Simulation summary

With DFT (r2SCAN), we obtain for Na3 Np2 S6 U1 (No. 12) a mean electron effective mass of 0.59 m_e.
With r2SCAN+rVV10, we obtain for LaYSe3 (Pmmn) a mean electron effective mass of 0.42 m_e.
With DFT (r2SCAN), we obtain for F3 Y1 (No. 165) a mean electron effective mass of 8.00 m_e.
With DFT (r2SCAN), we obtain for Sc3IrO7 (C2221) a mean electron effective mass of 3.10 m_e.
Calculations on Au1 Mn1 Rb1 S2 (No. 67) with r2SCAN+rVV10 yield a mean electron effective mass of 0.64 m_e.
With r2SCAN+rVV10, we obtain for Ag1 S2 (No. 12) a mean electron effective mass of 0.32 m_e.
With DFT (r2SCAN), we obtain for S2 Sn1 (No. 227) a mean electron effective mass of 0.44 m_e.
With DFT (r2SCAN), we obtain for BaSrY4O8 (Pmc21) a mean electron effective mass of 0.78 m_e.
Calculations on Br1 Cl3 H2 Sc2 (No. 156) with r2SCAN+rVV10 yield a mean electron effective mass of 4.90 m_e.
Calculations on Ac1 F8 Na2 Y1 (No. 119) with DFT (r2SCAN) yield a mean electron effective mass of 0.58 m_e.
Calculations on Cl12 Cs4 Mn3 Sn1 (No. 229) with r2SCAN+U+rVV10 yield a mean electron effective mass of 0.77 m_e.
Calculations on LaGaO3 (Pm-3m) with DFT (r2SCAN) yield a mean electron effective mass of 0.66 m_e.
Calculations on H4 Na3 Rh1 (No. 63) with DFT (r2SCAN) yield a mean electron effective mass of 0.37 m_e.
Calculations on F6 Sn1 Sr1 (No. 166) with DFT (r2SCAN) yield a mean electron effective mass of 0.61 m_e.
With DFT (r2SCAN), we obtain for KHg(OCN)3 (Pnma) a mean electron effective mass of 5.50 m_e.
Calculations on YRuH5 (Immm) with DFT (r2SCAN) yield a mean electron effective mass of 0.46 m_e.